Calculated properties

| Compound | Symmetry | Method | Calculated energy gap [eV] |
|---|---|---|---|
| ordered AlS0.5Se0.5 | P-6m2, no. 187 | DFT (LDA) | 1.04 |
| vacancy-ordered double perovskite Cs2SnI6 | - | PBEsol+D3(BJ) | 0.00 |
| Rb2SeBr3Cl3 | R-3m | r²SCAN+D3(BJ) | 2.27 |
| NaLiNb2O6 | R3, no. 146 | hybrid DFT (HSE06) | 5.44 |